Calculations on Mo replacing Nb (site 1 of 5) in Nb$_{14}$VPt (P4/mmm, #123) (substitution level 1/28) with HSE06 yield a near-Fermi-level density of states (DOS, window half-width ≈ 0.4 eV) of 0.866 states/eV per atom.
With HSE06, we obtain for Zn replacing Ga in La$_5$Ru$_2$Ga (Fmmm, #69) (substitution level 1/4) (remark: doubtful: the cells may differ in a second way, such as a distortion that only some of them made, so their differences needn't come from the stated change) a near-Fermi-level density of states (DOS, window half-width ≈ 0.4 eV) of 0.711 states/eV per atom.
With HSE06, we obtain for a neutral vacancy on the Al sublattice (12-fold site) in AgGa$_4$Al$_3$ (P-1, #2) (32-atom supercell) a near-Fermi-level density of states (DOS, window half-width ≈ 0.4 eV) of 0.336 states/eV per atom.
With r²SCAN, we obtain for Pt$_2$Pd$_7$ (P-62m, #189) a near-Fermi-level density of states (DOS, window half-width ≈ 0.4 eV) of 1.681 states/eV per atom.
Calculations on YPdTl (P31m, #157) with r²SCAN yield a near-Fermi-level density of states (DOS, window half-width ≈ 0.4 eV) of 0.588 states/eV per atom.
Calculations on MgYRh (P31m, #157) with LDA yield a near-Fermi-level density of states (DOS, window half-width ≈ 0.4 eV) of 0.549 states/eV per atom.
Calculations on AgCu$_2$I$_2$Br$_2$ (Cmm2, #35) with GGA-PBEsol yield a near-Fermi-level density of states (DOS, window half-width ≈ 0.4 eV) of 0.767 states/eV per atom.
Calculations on Si replacing C in MgHf$_2$C (R-3m, #166) (substitution level 1/13) with HSE06 yield a near-Fermi-level density of states (DOS, window half-width ≈ 0.4 eV) of 0.359 states/eV per atom.